First-principles data

We ran PBE+D3(BJ) on the Li-Cd compound LiCd2 (P6/mmm) (at the lattice parameters of LiAg2) and found that its density of states within about 0.2 eV of the Fermi level is 0.220 states/eV per atom and its mean Fermi velocity is 11.94 10⁵ m/s.

When the indium aluminum arsenide In5AlAs6 (Cm) (+1.5% strain applied along the [100] axis) is calculated with DFT (PBE), the energy relative to the unstrained cell is 1.528 meV/atom and the uniaxial stress, positive in tension is 1.143 GPa.

When InNbC2 (P63mc) is calculated with r2SCAN meta-GGA, the formation energy is 0.33 eV per atom.

When TiMoN2 (P3m1) is calculated with DFT (PBE), the volume is 9.9 Å³ per atom.

We ran vdW-DF-C09 on In3GaN3Sb (Pm) and found that its density of states within about 0.2 eV of the Fermi level is 0.208 states/eV per atom.

We ran PET-MAD-S 1.6 (machine-learned potential) on In2Ga2As3Sb (Pm) and found that its lowest optical phonon at the zone centre (negative if imaginary) is 46.78 cm⁻¹.

We ran DFT (PBEsol) on BaCaMn2O6 (P-6m2) (remark: not the ground state) and found that its net magnetic moment is 0.60 μB per atom.

When a nanosheet of Ti2Se3S (in-plane ε_xx = ε_yy = +3%) is calculated with DFT (PBE), the mean distance to the nearest neighbour is 2.520 Å, the height between the outermost atoms is 3.204 Å, the shortest distance from Ti to its first shell of neighbours is 2.436 Å and the longest distance from Ti to its first shell of neighbours is 2.681 Å.

When VMoS2Se2 (P-6m2) ((0001) plane strained biaxially by +2.4%, remaining dimensions unchanged) is calculated with PBE+D3(BJ), the mean distance to the nearest neighbour is 2.457 Å, the shortest distance from Se to its first shell of neighbours is 2.481 Å and the longest distance from Se to its first shell of neighbours is 2.481 Å.

We ran r2SCAN+rVV10 on Sn2Si5 (R3m) and found that its density of states within about 0.4 eV of the Fermi level is 0.117 states/eV per atom.

We ran RPBE on MgSi3 (P-6m2) and found that its volume is 16.9 Å³ per atom.

We ran DFT (PBE) on the strontium hafnium oxide Sr2Hf7O16 (R-3) (-2.25% biaxial strain parallel to (0001)) and found that its volume is 12.3 Å³ per atom.

When the magnesium zinc oxide Mg3Zn2O5 (R-3m) (-1% strain applied along the [1-100] axis) is calculated with DFT (PBEsol), the volume is 9.4 Å³ per atom.

We ran r2SCAN+D4 on BaSrF2Cl2 (Imma) (+0.5% strain applied along the [010] axis) and found that its mean electron effective mass is 0.57 electron masses.

We ran DFT (PBEsol) on the zirconium vanadium ruthenium silicide Zr2VRu3Si3 (Amm2) and found that its net magnetic moment is 0.13 μB per atom.

When Cs2AgSbBr6 double perovskite is calculated with PET-MAD-S 1.6+D3(BJ) (machine-learned potential), the volume is 34.5 Å³ per atom.

We ran PBEsol+U on NaLiLa2Hf4O12 (P1) (remark: doubtful) and found that its hole mass (harmonic mean over directions) is 2.381 m_e.

When a nanosheet of C (+1.2% in-plane uniaxial strain perpendicular to the shortest lattice vector) is calculated with LCBOP (force field) (remark: without LO-TO splitting), the highest zone-center phonon frequency is 1505 cm⁻¹.

We ran r2SCAN meta-GGA on the tungsten oxide WO3 (P4/nmm) (-0.5% biaxial strain parallel to (100)) (remark: doubtful) and found that its hole mass (harmonic mean over directions) is 1.627 m_e.

When CdZnSSe (Pmm2) (-1% biaxial strain parallel to (010)) is calculated with SevenNet-l3i5 (machine-learned potential), the energy relative to the unstrained cell is 1.360 meV/atom and the mean in-plane stress, positive in tension is -0.882 GPa.

When Ga4TeSeS2 (P3m1) is calculated with SevenNet-l3i5+D3(BJ) (machine-learned potential), the shear modulus (Hill average) is 10.26 GPa, the Young's modulus (Hill average) is 27.37 GPa, the elastic constant C11 is 60.04 GPa, the elastic constant C12 is 25.31 GPa, the elastic constant C13 is 12.76 GPa and the elastic constant C33 is 37.36 GPa.

When Zr4GeO10 (R-3m) is calculated with r2SCAN meta-GGA, the hole mass (harmonic mean over directions) is 1.428 m_e.

When HfZr3CN3 (R3m) is calculated with PET-MAD-S 1.6 (machine-learned potential), the shear modulus (Hill average) is 142.6 GPa, the Young's modulus (Hill average) is 347.4 GPa, the elastic constant C11 is 390.3 GPa, the elastic constant C12 is 104.3 GPa, the elastic constant C13 is 126.3 GPa and the elastic constant C33 is 352.7 GPa.

When μ-Nb6Co7 (R-3m) ((0001) plane strained biaxially by +3%, remaining dimensions unchanged) is calculated with DFT (PBEsol), the net magnetic moment is 0.12 μB per atom.